With DFT (PBEsol), we obtain for Ni$_2$ZrSi$_2$ (space group I4/mmm) a density of states within about 0.4 eV of the Fermi level of 0.600 states/eV per atom.